- ordered InSb0.5As0.5 in Cm: WC (remark: doubtful: it includes the strain energy of another functional's geometry) formation energy -0.11 eV/atom
- SrMg3Ag2 in P6/mmm: WC (remark: doubtful: it includes the strain energy of another functional's geometry) formation energy -0.21 eV/atom
- CsTmO2 in R-3m: r2SCAN formation energy -2.72 eV/atom
- IrPtAl2 in P-3m1, 3 + 3 superlattice: r2SCAN formation energy -1.01 eV/atom
- NbPd2 in Immm: LDA formation energy -0.49 eV/atom
- Zr3Ta3AlIr in R32, 2 + 2 superlattice: BEEF-vdW formation energy -0.27 eV/atom
- orthorhombic Cu2GeSe3 in Imm2: LDA (remark: doubtful: it includes the strain energy of another functional's geometry) formation energy -0.22 eV/atom [experiment: formation enthalpy -174.5 kJ/mol (298 K, EMF)]
- ordered In2Te0.5S0.5 in Amm2: PBEsol formation energy -0.21 eV/atom
- Cu2InAlS2TeSe in P1, 3 + 3 superlattice: r2SCAN formation energy -0.65 eV/atom
- ordered TaAs0.5P0.5 in Pmm2, 4 + 4 superlattice: PET-OMat-S (machine-learned potential) formation energy -0.71 eV/atom
- Hf2CrZn in P4/mmm: r2SCAN formation energy -0.01 eV/atom
- anti-Ruddlesden–Popper Ca4As2O in I4/mmm: HSE06 formation energy -1.82 eV/atom
- Hf2FeIr in Fm-3m: SevenNet-0 (machine-learned potential) formation energy -0.70 eV/atom
- TiN in P-62m: LDA (remark: doubtful: it includes the strain energy of another functional's geometry) formation energy -1.99 eV/atom [experiment: TiN (Fm-3m): formation enthalpy -337.86 kJ/mol (298 K)]
- Mg4NiPdAl2 in P-3m1, 2 + 2 superlattice: r2SCAN formation energy -0.36 eV/atom
- Ta5Cu in P4/mmm: r2SCAN+SOC (remark: doubtful: it includes the strain energy of another functional's geometry) formation energy 0.06 eV/atom